Calculations on vanadium-site Cr in V2MoSi (P4_2/mmc, no. 131) (substitution level 1/16) with DFT (LDA) (remark: doubtful: the average over energy may be far from the value at the Fermi level itself, and can even change the other way) yield an electronic density of states near the Fermi level (within about 0.4 eV) of 0.733 states/eV per atom.